Simulation summary

[r2SCAN] Mg3NF3 in Pm-3m: ΔH_f = -2.81 eV per atom
[r²SCAN+DMFT at 600 K with a fixed double counting] VTe3 in Cmcm: DMFT magnetic-ion character of the band-edge states (lesser of the two edge values, 0 if there is no gap or a broad band defines it) = 0.00 %